DFT results

## amorphous InGaZnO4 cooled from the melt at 3 K/ps, Zn atom (bonded to 4 O; 2.72 Å from the defect) at interstitial H (charge -1; as H on metal; nearest metals Zn at 1.6 Å, Zn at 1.9 Å, In at 2.5 Å, Zn at 2.7 Å and In at 2.8 Å)
r²SCAN results
remark: such values missed their lab check; a learned potential made the glass; usually not the lowest form at this charge; includes a lasting rearrangement of the glass
QCC C_Q for Zn-67: 11.7 MHz
asymmetry η_Q of the quadrupole coupling tensor: 0.51